Computed values

## (11$\bar{2}$0) rhombohedral YTaC$_2$ surface (R$\bar{3}$m, rhombohedral), 9.7 Å slab
DFT-PBE results
remark: doubtful: it includes the strain energy of another functional's geometry
surface energy γ: 2.38 J m⁻²

## (0 0 1) CrB-type calcium monosilicide surface, 7.7 Å slab
DFT-r2SCAN results
remark: doubtful: it includes the strain energy of another functional's geometry
surface energy γ: 0.85 J m⁻²

## (1 0 0) orthorhombic HfPtSi$_2$ surface (Pmn2$_1$, orthorhombic), 6.2 Å slab
DFT-PBE results
surface energy γ: 1.12 J m⁻²

## (0 1 0) orthorhombic TiVS$_2$ surface (Pmc2$_1$, orthorhombic), 17.4 Å slab
PET-MAD-S 1.6 (machine-learned potential) results
surface energy γ: 1.73 J m⁻²

## (1 1 0) orthorhombic TiNbSi$_4$ surface (F222, orthorhombic), 8.4 Å slab
PET-OMAD-S (machine-learned potential) results
surface energy γ: 2.53 J m⁻²

## titanium(III) nitride (TiN), (0 0 1)-oriented surface, 6.4 Å slab
PET-OMat-S (machine-learned potential) results
surface energy γ: 1.09 J m⁻²

## (1 0 1) B2 nickel monoaluminide surface (Pm$\bar{3}$m, cubic), 12.2 Å slab
DFT-PBEsol results
surface energy γ: 1.81 J m⁻²

## (1 1 0) orthorhombic TiMnZnPb surface (Pmm2, orthorhombic), 9.4 Å slab
PET-OMat-S (machine-learned potential) results
surface energy γ: 0.59 J m⁻²

## (11$\bar{2}$0) trigonal Al$_4$PBi$_2$Sb surface (P3m1, trigonal), 6.5 Å slab
DFT-PBE results
surface energy γ: 0.37 J m⁻²

## Fe3CoNi2 (Pmmm), (110) surface, 8.2 Å film
PET-OMat-S (machine-learned potential) results
surface energy γ: 2.14 J m⁻²

## (1 0 0) tetragonal Sr$_2$ZrTiO$_6$ surface (I4/m, tetragonal), 8.4 Å slab
DFT-PBEsol results
surface energy γ: 1.13 J m⁻²

## Ta (Im-3m), (110) surface, 7.0 Å film
EAM (force field) results
surface energy γ: 1.96 J m⁻²
experimental value: Ta (Im-3m): mean surface energy = 2.5 J/m² (at the melting point)

## (11$\bar{2}$0) hexagonal Sc$_2$TaNbN$_4$ surface (P$\bar{6}$m2, hexagonal), 6.2 Å slab
PET-MAD-S 1.6 (machine-learned potential) results
surface energy γ: 3.03 J m⁻²

## (11$\bar{2}$0) rhombohedral Mg$_2$PBr surface (R3m, rhombohedral), 16.9 Å slab
SCAN results
remark: doubtful: it includes the strain energy of another functional's geometry
surface energy γ: 0.43 J m⁻²

## zinc-blende BeS (F-43m), (110) surface, 20.7 Å film
DFT-PBE results
surface energy γ: 0.62 J m⁻²

## (11$\bar{2}$0) trigonal Cd$_2$PI surface (P3m1, trigonal), 6.5 Å slab
revTPSS results
remark: doubtful: it includes the strain energy of another functional's geometry
surface energy γ: 0.21 J m⁻²

## (10$\bar{1}$0) hexagonal close-packed elemental magnesium surface, 22.0 Å slab
EAM (force field) results
surface energy γ: 0.38 J m⁻²
experimental value: Mg (P63/mmc): mean surface energy = 0.79 J/m²

## Pb3S2Se (I4/mmm), (110) surface, 9.0 Å film
LAK results
remark: doubtful: it includes the strain energy of another functional's geometry
surface energy γ: 0.25 J m⁻²

## (11$\bar{2}$0) trigonal ordered Cd$_{0.5}$Hg$_{0.5}$S surface (P3m1, trigonal), 8.4 Å slab
RPBE results
remark: doubtful: it includes the strain energy of another functional's geometry
surface energy γ: 0.13 J m⁻²

## (0 1 0) orthorhombic ordered Sn$_{0.5}$Ge$_{0.5}$O$_2$ surface (Cmmm, orthorhombic), 13.1 Å slab
SevenNet-0 (machine-learned potential) results
surface energy γ: 0.92 J m⁻²

## (0 1 0) orthorhombic ordered Mg$_{0.25}$Cd$_{0.75}$O surface (Amm2, orthorhombic), 8.7 Å slab
DFT-PBE results
remark: doubtful: it includes the strain energy of another functional's geometry
surface energy γ: 1.83 J m⁻²

## (0 0 1) rocksalt germanium carbide surface, 19.5 Å slab
DFT (LDA) results
remark: doubtful: it includes the strain energy of another functional's geometry
surface energy γ: 0.98 J m⁻²

## orthorhombic tellurium (Te) (Cmmm, orthorhombic), (1 0 0)-oriented surface, 4.5 Å slab
DFT-r2SCAN results
remark: doubtful: it includes the strain energy of another functional's geometry
surface energy γ: 0.42 J m⁻²

## (0 0 1) FeB-type zirconium monogermanide surface, 10.8 Å slab
AM05 results
remark: doubtful: it includes the strain energy of another functional's geometry
surface energy γ: 1.54 J m⁻²

## (1 0 0) tetragonal Mg$_2$SnSiN$_4$ surface (I$\bar{4}$, tetragonal), 7.1 Å slab
r2SCAN+D3(BJ) results
remark: doubtful: it includes the strain energy of another functional's geometry
surface energy γ: 3.38 J m⁻²

## (0 0 1) monoclinic SnGe$_2$O$_6$ surface (C2/c, monoclinic), 10.6 Å slab
DFT-r2SCAN results
surface energy γ: 1.50 J m⁻²

## rhombohedral scandium orthoaluminate (ScAlO$_3$) (R3c, rhombohedral), (11$\bar{2}$0)-oriented surface, 10.2 Å slab
DFT-PBEsol results
remark: doubtful: it includes the strain energy of another functional's geometry
surface energy γ: 1.81 J m⁻²

## (11$\bar{2}$0) hexagonal WCr$_2$P$_3$ surface (P$\bar{6}$m2, hexagonal), 9.3 Å slab
DFT-PBE results
remark: doubtful: it includes the strain energy of another functional's geometry
surface energy γ: 2.41 J m⁻²

## (0 1 0) orthorhombic Li$_2$AgCl$_3$ surface (Immm, orthorhombic), 5.2 Å slab
DFT-PBE results
remark: doubtful: it includes the strain energy of another functional's geometry
surface energy γ: 0.14 J m⁻²

## trigonal magnesium germanium nitride (MgGeN$_2$) (P3m1, trigonal), (11$\bar{2}$0)-oriented surface, 4.8 Å slab
revPBE+D3(BJ) results
remark: doubtful: it includes the strain energy of another functional's geometry
surface energy γ: 1.83 J m⁻²

## (1 1 0) orthorhombic PtSn$_4$ surface (Ccce, orthorhombic), 8.4 Å slab
PET-OMat-S (machine-learned potential) results
surface energy γ: 0.50 J m⁻²

## FeNiB2 (Pmn21), (010) surface, 10.2 Å film
PET-OMat-S (machine-learned potential) results
surface energy γ: 2.10 J m⁻²